At the HSE06-D3(BJ)//r²SCAN+rVV10 level, the reaction NH3(g) → NH2* + H* (dissociative adsorption; NH2 goes to the B atom and H to the N atom) at two bonded surface atoms (bare B and bare N) on clean (10-10) surface of GaN (1.32 nm² simulation cell) (remark: r2SCAN+rVV10 missed its lab check on barriers; a higher saddle may lie on the way; the adsorbed state is at another site) shows a surface reaction barrier from the adsorbed reactant, E_act of 1.76 eV.

According to r²SCAN+rVV10, a niobium adatom on molybdenum (211) (remark: this method missed its lab check on barriers; the program warned about an electronic state; the slab's magnetism may be an artefact) has a second-lowest directional hopping barrier for surface diffusion of 2.486 eV.

At the r²SCAN-D4//ωB97X-D3(BJ) level, gaseous SiCl3(hmds) (name: (bis(trimethylsilyl)amino)trichlorosilane) (remark: not checked against measurements) shows a vertical IP of 8.74 eV, an ionization energy (adiabatic) of 8.39 eV, an AEA of 0.58 eV and a first VDE of the corresponding monoanion of 2.71 eV.

According to HSE06 hybrid DFT, B on Si's site with added H near the interface of pseudomorphic Si0.75Ge0.25 on Si(001) (7.5 Å on the silicon side of interface no. 1) (remark: one site in one model; not checked against measurements) has an energy gain upon attaching an isolated hydrogen atom with the electron chemical potential at the VBM of Si0.75Ge0.25 of 2.00 eV, an Eb vs. free H atom (EF = Ev + Eg/2 in Si0.75Ge0.25, > 0 if bound) of 1.54 eV and an Eb vs. free H atom (EF = Ec of Si0.75Ge0.25, > 0 if bound) of 1.09 eV.

At the transition-state theory with Eckart tunneling on PBE0-D3(BJ)//ωB97X-D3(BJ) level, the ligand redistribution MoO(CH3)3Cl(g) + Al(CH3)3(g) → MoO(CH3)4(g) + Al(CH3)2Cl(g) (remark: not checked against measurements; a lower saddle may exist; overstated, as the saddle lies below the reactants) shows a log10 k_HPL at 100 °C (k in cm³/molecule/s) of -12.7, a log10 k_HPL at 200 °C (k in cm³/molecule/s) of -13.3, a log10 k_HPL at 300 °C (k in cm³/molecule/s) of -13.6 and a log10 k_HPL at 400 °C (k in cm³/molecule/s) of -13.8.

At the r2SCAN meta-GGA level, a Ca atom occupying a Mo lattice site in MoP in P-6m2 (remark: not checked against measurements) shows a Ca impurity formation energy, referenced to bulk Ca and bulk Mo of 1.53 eV.

According to G0W0@ωB97X-D3(BJ)//ωB97X-D3(BJ), gaseous Zn(OAc)2 (name: bis(acetato)zinc) (remark: not checked against measurements) has a vertical ionization energy from occupied level 2 (counted from the HOMO, degenerate levels as one) of 11.4 eV, a vertical ionization energy from occupied level 3 (counted from the HOMO, degenerate levels as one) of 11.8 eV, a vertical ionization energy from occupied level 4 (counted from the HOMO, degenerate levels as one) of 12.9 eV, a vertical ionization energy from occupied level 5 (counted from the HOMO, degenerate levels as one) of 14.0 eV, a vertical ionization energy from occupied level 6 (counted from the HOMO, degenerate levels as one) of 14.6 eV and a vertical ionization energy from occupied level 7 (counted from the HOMO, degenerate levels as one) of 15.8 eV.

According to rev-vdW-DF2, the reaction AlH(N(CH3)3)* → Al(N(CH3)3)* + H* on Al/Cu-terminated θ-CuAl2(101) (remark: this method missed its lab check) has an activation energy (Ea) relative to the adsorbed reactant state of 0.29 eV.

According to r²SCAN with a full core hole, an O atom (of a hydroxyl; neighbours Zn at 2.08 Å (which has 4 O), Zn at 2.08 Å (4 O), In at 2.17 Å (6 O); H at 0.987 Å; 0.99 Å from the defect) at interstitial H (charge +1; as a hydroxyl; nearest metals Zn at 2.5 Å, Zn at 2.5 Å, In at 2.6 Å, In at 2.7 Å and In at 2.8 Å) in amorphous InGaZnO_x (In/Ga/Zn molar ratio 1/3/2) (1 eV broadening, energies calibrated against the measured ZnO peak) (remark: not checked against measurements; a learned potential made the glass) has an absolute height of the 1st of 2 peaks in the oxygen K-edge absorption spectrum of 1.42 Mb and an O K-edge absorption cross section at the 2nd of 2 peaks of 1.26 Mb.

According to GGA-PBEsol, N in an interstitial position in β-SiC (defect charge +1, spin magnetic moment 2 μB) (remark: from a small supercell, whose images affect the defect strongly) has a dNN(N–C) of 1.33 Å, a radial force constant of the shortest N–C pair of 42.1 eV/Å², a N–Si distance to the 2 nearest Si neighbors of 1.76 Å and a force constant k of the N–Si stretch (2 nearest Si atoms) of 14.4 eV/Å².

According to r2SCAN meta-GGA, a Zn atom (bonded to 4 O; 2.62 Å from the defect) at interstitial H (charge +1; as a hydroxyl; nearest metals In at 2.6 Å, Zn at 2.6 Å, In at 2.7 Å, In at 2.7 Å and In at 3.0 Å) in amorphous In-Zn mixed oxide with a molar In-to-Zn ratio of 2:1 (remark: not checked against measurements; a learned potential made the glass; includes a lasting rearrangement of the glass; without the cell's charged background, about 0.2 eV higher per unit of positive charge; with the core hole its sign may differ) has a Zn 1s binding energy shift in the initial-state approximation, relative to the Zn mean in the pristine film of 0.63 eV and an initial-state Zn 1s core-level binding energy shift relative to the same atom in the defect-free structure of 0.12 eV.

At the LAK on r²SCAN geometries level, a Ga atom (bonded to 4 O; 3.54 Å from the defect) at an O vacancy holding one H (charge +1; as H on metal; the missing O was bonded to 3 Ga; nearest metals Ga at 1.6 Å, Ga at 2.8 Å, Ga at 2.9 Å, In at 3.1 Å and Ga at 3.5 Å) in amorphous In-Ga oxide (In:Ga = 1:2) (remark: such values missed their lab check; a learned potential made the glass; the sign means little, as η is near 1) shows a ⁷¹Ga quadrupolar coupling constant C_Q of -16.7 MHz.